With harmonic transition-state theory on RPBE//rev-vdW-DF2, we obtain for CHOH* dissociation into CH* and OH* on Mo(321) a log10 of the forward rate constant in s⁻¹ (200 °C) of 12.5, a log10 of the forward rate constant in s⁻¹ (300 °C) of 12.7, a log10 of the forward rate constant in s⁻¹ (400 °C) of 12.8 and a log10 of the backward rate constant in s⁻¹ (300 °C, per site at unit coverages) of -8.7.

Calculations on RuO3(OH)* dissociation into RuO3* and OH* on Ru(10-15) with harmonic transition-state theory on optB88-vdW//rev-vdW-DF2 (remark: the same calculation in rev-vdW-DF2 missed its lab check on barriers) yield a log10 of the forward rate constant in s⁻¹ (200 °C) of 10.5, a log10 of the forward rate constant in s⁻¹ (300 °C) of 11.0, a log10 of the forward rate constant in s⁻¹ (400 °C) of 11.4 and a log10 of the backward rate constant in s⁻¹ (300 °C, per site at unit coverages) of 4.9.